- IrPtBi6 (C2/m), 193Ir Mössbauer spectrum: r²SCAN+rVV10 Ir Mössbauer shift δ (w.r.t. Ir metal) -0.54 mm/s
- hexagonal Sc$_{3}$Ir$_{2}$Ga$_{3}$ (P$\bar{6}$2m, #189), 193Ir Mössbauer spectroscopy: r2SCAN Ir Mössbauer shift δ (w.r.t. Ir metal) 1.70 mm/s
- cubic RuIrP (F$\bar{4}$3m, #216), 193Ir Mössbauer spectroscopy: r2SCAN Ir Mössbauer shift δ (w.r.t. Ir metal) -0.61 mm/s, Ir quadrupole splitting 0.00 mm/s
- orthorhombic HfZrTiIr (Imm2, #44), 193Ir Mössbauer spectroscopy: r2SCAN Ir Mössbauer shift δ (w.r.t. Ir metal) 1.67 mm/s
- tetragonal Ti$_{2}$Ir$_{2}$Sn (P4/mbm, #127), 193Ir Mössbauer spectroscopy: r2SCAN Ir Mössbauer shift δ (w.r.t. Ir metal) 1.33 mm/s
- tetragonal Y$_{2}$IrCu$_{3}$Ge$_{4}$ (P$\bar{4}$m2, #115), 193Ir Mössbauer spectroscopy: r2SCAN Ir Mössbauer shift δ (w.r.t. Ir metal) -0.08 mm/s
- tetragonal FeRhIr$_{2}$ (I4/mmm, #139), 193Ir Mössbauer spectroscopy: r2SCAN Ir Mössbauer shift δ (w.r.t. Ir metal) 0.52 mm/s
- orthorhombic SrIrZn (Imma, #74), 193Ir Mössbauer spectroscopy: r2SCAN Ir Mössbauer shift δ (w.r.t. Ir metal) 0.35 mm/s
- orthorhombic PaIrS$_{4}$ (Cccm, #66), 193Ir Mössbauer spectroscopy: r2SCAN Ir Mössbauer shift δ (w.r.t. Ir metal) -1.03 mm/s
- tetragonal BaSrLa$_{2}$Ir (P4/mmm, #123), 193Ir Mössbauer spectroscopy: r2SCAN Ir Mössbauer shift δ (w.r.t. Ir metal) 3.48 mm/s
- hexagonal Y$_{3}$Mg$_{3}$RhIr$_{2}$ (P$\bar{6}$2m, #189), 193Ir Mössbauer spectroscopy: r2SCAN Ir Mössbauer shift δ (w.r.t. Ir metal) 2.24 mm/s
- orthorhombic CaIr$_{2}$Al$_{3}$ (Cmcm, #63), 193Ir Mössbauer spectroscopy: r2SCAN Ir Mössbauer shift δ (w.r.t. Ir metal) 0.41 mm/s
- rhombohedral RhIr(BO$_{3}$)$_{2}$ (R$\bar{3}$, #148), 193Ir Mössbauer spectroscopy: r2SCAN Ir Mössbauer shift δ (w.r.t. Ir metal) -2.35 mm/s
- orthorhombic Ir$_{2}$CuAl$_{8}$ (Immm, #71), 193Ir Mössbauer spectroscopy: r2SCAN Ir Mössbauer shift δ (w.r.t. Ir metal) 0.34 mm/s
- cubic ScHfRuIr (F$\bar{4}$3m, #216), 193Ir Mössbauer spectroscopy: r2SCAN Ir Mössbauer shift δ (w.r.t. Ir metal) 1.29 mm/s, Ir quadrupole splitting 0.00 mm/s
- Co2Ni9Ir (P4/mmm), 193Ir Mössbauer spectrum: r2SCAN Ir Mössbauer shift δ (w.r.t. Ir metal) 0.69 mm/s
- tetragonal MgIrPd$_{2}$B (P4/mmm, #123), 193Ir Mössbauer spectroscopy: r2SCAN Ir Mössbauer shift δ (w.r.t. Ir metal) -0.77 mm/s
- rhombohedral Ni$_{2}$IrSn$_{4}$ (R$\bar{3}$m, #166), 193Ir Mössbauer spectroscopy: r2SCAN Ir Mössbauer shift δ (w.r.t. Ir metal) 0.01 mm/s
- orthorhombic CoRuIr (Cmcm, #63), 193Ir Mössbauer spectroscopy: r2SCAN Ir Mössbauer shift δ (w.r.t. Ir metal) 1.04 mm/s
- tetragonal TaCrIr$_{2}$ (I4/mmm, #139), 193Ir Mössbauer spectroscopy: r2SCAN Ir Mössbauer shift δ (w.r.t. Ir metal) 0.94 mm/s
- rhombohedral V$_{2}$IrC (R3m, #160), 193Ir Mössbauer spectroscopy: r2SCAN Ir Mössbauer shift δ (w.r.t. Ir metal) 0.57 mm/s
- orthorhombic Cr$_{2}$Co$_{5}$Ir (Amm2, #38), 193Ir Mössbauer spectroscopy: r2SCAN Ir Mössbauer shift δ (w.r.t. Ir metal) 1.70 mm/s
- rhombohedral RaIrF$_{6}$ (R$\bar{3}$, #148), 193Ir Mössbauer spectroscopy: r2SCAN Ir Mössbauer shift δ (w.r.t. Ir metal) -1.64 mm/s
- MoIr2Zn2 (Cmmm), 193Ir Mössbauer spectrum: r2SCAN Ir Mössbauer shift δ (w.r.t. Ir metal) 0.47 mm/s
- CaIrGeSi2 (I4mm), 193Ir Mössbauer spectrum: r2SCAN Ir Mössbauer shift δ (w.r.t. Ir metal) 0.80 mm/s
- tetragonal LaIrPdSn$_{2}$ (P4/nmm, #129), 193Ir Mössbauer spectroscopy: r2SCAN Ir Mössbauer shift δ (w.r.t. Ir metal) -0.77 mm/s
- La2YMg3Ir2Pt (Amm2), 193Ir Mössbauer spectrum: r2SCAN Ir Mössbauer shift δ (w.r.t. Ir metal) 2.29 mm/s
- IrCuGa3 (C2/m), 193Ir Mössbauer spectrum: r2SCAN Ir Mössbauer shift δ (w.r.t. Ir metal) -0.44 mm/s
- cubic ScIrBi (F$\bar{4}$3m, #216), 193Ir Mössbauer spectroscopy: r2SCAN Ir Mössbauer shift δ (w.r.t. Ir metal) 0.32 mm/s, Ir quadrupole splitting 0.00 mm/s
- Ti8Nb2Ir (C2/m), 193Ir Mössbauer spectrum: r2SCAN Ir Mössbauer shift δ (w.r.t. Ir metal) 2.04 mm/s
- orthorhombic ScIrGe (Pnma, #62), 193Ir Mössbauer spectroscopy: r2SCAN Ir Mössbauer shift δ (w.r.t. Ir metal) 0.01 mm/s
- AuIrTe4 (P2/m), 193Ir Mössbauer spectrum: r²SCAN+rVV10 Ir Mössbauer shift δ (w.r.t. Ir metal) -0.71 mm/s